{"compound": "tetragonal lead(II) telluride", "space_group": "P42/mnm", "system": "lattice parameters set to HgTe values", "method": "r²SCAN", "mean nearest-neighbour distance [Å]": 2.812, "avg. NN distance at the Pb site (4 neighbors) [Å]": 2.893}
{"compound": "tetragonal Cu8Ga", "space_group": "I4/mmm", "system": "lattice parameters set to Pd8Ga values", "method": "r²SCAN", "mean nearest-neighbour distance [Å]": 2.706, "avg. NN distance at the Cu site (12 neighbors) [Å]": 2.750}
{"compound": "Au2InGaS4", "space_group": "I-4", "system": "on the lattice of Ag2InGaS4", "method": "r²SCAN", "mean nearest-neighbour distance [Å]": 2.389, "avg. NN distance at the Au site (4 neighbors) [Å]": 2.536}
{"compound": "orthorhombic TiIr", "space_group": "Cmmm", "system": "ε_biax = +1.5% in the (001) plane, all other strains zero", "method": "r²SCAN", "mean nearest-neighbour distance [Å]": 2.677, "distance from iridium to the closest atom in its first coordination shell [Å]": 2.677, "maximum first-shell Ir–neighbour separation r_max [Å]": 3.106}
{"compound": "PdPtGeSi", "space_group": "Pmc21", "system": "on the lattice of CoPtGeSi", "method": "r²SCAN", "mean nearest-neighbour distance [Å]": 2.383, "avg. NN distance at the Pd site (10 neighbors) [Å]": 2.595}
{"compound": "NbZnI4", "space_group": "C2/m", "system": "on the lattice of NbCdI4", "method": "r²SCAN+D3(BJ)", "mean nearest-neighbour distance [Å]": 2.848, "avg. NN distance at the Zn site (6 neighbors) [Å]": 2.958}
{"compound": "tetragonal RhNiHg2", "space_group": "P4/mmm", "system": "lattice parameters set to RhNiZn2 values", "method": "r²SCAN", "mean nearest-neighbour distance [Å]": 2.534, "avg. NN distance at the Hg site (8 neighbors) [Å]": 2.534}
{"compound": "rhombohedral Y2LuAlS6", "space_group": "R3", "system": "lattice parameters set to Y2ScAlS6 values", "method": "r²SCAN", "mean nearest-neighbour distance [Å]": 2.492, "avg. NN distance at the Lu site (6 neighbors) [Å]": 2.639}
{"compound": "tetragonal CaPdN", "space_group": "P42/mmc", "system": "lattice parameters set to CaNiN values", "method": "r²SCAN", "mean nearest-neighbour distance [Å]": 2.006, "avg. NN distance at the Pd site (2 neighbors) [Å]": 1.762}
{"compound": "tetragonal VCo3Al2", "space_group": "P4/mmm", "system": "lattice parameters set to VCo3Ga2 values", "method": "r²SCAN", "mean nearest-neighbour distance [Å]": 2.460, "avg. NN distance at the Al site (12 neighbors) [Å]": 2.537}
{"compound": "tetragonal RuRh2Al3", "space_group": "P4/mmm", "system": "lattice parameters set to RuCo2Al3 values", "method": "r²SCAN", "mean nearest-neighbour distance [Å]": 2.484, "avg. NN distance at the Rh site (14 neighbors) [Å]": 2.670}
{"compound": "tetragonal ordered Hf0.5Ti0.5Li", "space_group": "P4mm", "system": "lattice parameters set to HfTiAg2 values", "method": "r²SCAN", "mean nearest-neighbour distance [Å]": 2.798, "avg. 1NN shell distance (Li site) [Å]": 2.957}
{"compound": "cubic AuLi", "space_group": "P213", "system": "lattice parameters set to AuZn values", "method": "r²SCAN", "mean nearest-neighbour distance [Å]": 2.628, "avg. NN distance at the Li site (7 neighbors) [Å]": 2.693}
{"compound": "rhombohedral In2Al3N3P2", "space_group": "R3m", "system": "lattice parameters set to Ga2Al3N3P2 values", "method": "r²SCAN", "mean nearest-neighbour distance [Å]": 1.996, "avg. 1NN shell distance (In site) [Å]": 2.081}
{"compound": "orthorhombic CsCuS", "space_group": "Cmcm", "system": "+2.4% strain along the [010] axis, no transverse cell relaxation", "method": "r²SCAN", "mean nearest-neighbour distance [Å]": 2.647, "distance from sulfur to the closest atom in its first coordination shell [Å]": 2.150, "maximum first-shell S–neighbour separation r_max [Å]": 2.150}
{"compound": "tetragonal LaCo2B2", "space_group": "I4/mmm", "system": "ε_biax = -3% in the (001) plane, all other strains zero", "method": "r²SCAN", "mean nearest-neighbour distance [Å]": 2.152, "distance from lanthanum to the closest atom in its first coordination shell [Å]": 2.985, "maximum first-shell La–neighbour separation r_max [Å]": 3.473}
{"compound": "GaTaO4", "space_group": "F-43m", "system": "on the lattice of GaVO4", "method": "r²SCAN", "mean nearest-neighbour distance [Å]": 1.737, "avg. NN distance at the Ta site (4 neighbors) [Å]": 1.783}
{"compound": "SrAg2PbS4", "space_group": "I222", "system": "on the lattice of SrAg2GeS4", "method": "GGA-PBEsol", "mean nearest-neighbour distance [Å]": 2.536, "avg. NN distance at the Pb site (4 neighbors) [Å]": 2.856}
{"compound": "tetragonal MgAl2Se4", "space_group": "I-42m", "system": "ε_biax = +3% in the (001) plane, all other strains zero", "method": "r²SCAN", "mean nearest-neighbour distance [Å]": 2.463, "distance from magnesium to the closest atom in its first coordination shell [Å]": 2.597, "maximum first-shell Mg–neighbour separation r_max [Å]": 2.597}
{"compound": "trigonal HgZn2Te3", "space_group": "P3m1", "system": "applied [1-100]–[11-20] shear of +2.4%", "method": "HSE", "mean nearest-neighbour distance [Å]": 2.687, "distance from tellurium to the closest atom in its first coordination shell [Å]": 2.655, "maximum first-shell Te–neighbour separation r_max [Å]": 2.811}
{"compound": "AgAuAl2Se4", "space_group": "I-4", "system": "on the lattice of AgAuGa2Se4", "method": "r²SCAN", "mean nearest-neighbour distance [Å]": 2.469, "avg. NN distance at the Al site (4 neighbors) [Å]": 2.409}
{"compound": "trigonal ordered GaTe0.5S0.5", "space_group": "P-3m1", "system": "applied [1-100]–[0001] shear of +6.75%", "method": "r²SCAN+D3(BJ)", "mean nearest-neighbour distance [Å]": 2.459, "distance from sulfur to the closest atom in its first coordination shell [Å]": 2.406, "maximum first-shell S–neighbour separation r_max [Å]": 2.412}
{"compound": "tetragonal TaCo2Ni", "space_group": "P4/mmm", "system": "lattice parameters set to TaRh2Ni values", "method": "r²SCAN", "mean nearest-neighbour distance [Å]": 2.667, "avg. NN distance at the Co site (12 neighbors) [Å]": 2.686}
{"compound": "tetragonal B3As2Sb", "space_group": "I-4m2", "system": "applied [001]–[110] shear of +4.5%", "method": "r²SCAN", "mean nearest-neighbour distance [Å]": 2.101, "distance from boron to the closest atom in its first coordination shell [Å]": 2.078, "maximum first-shell B–neighbour separation r_max [Å]": 2.245}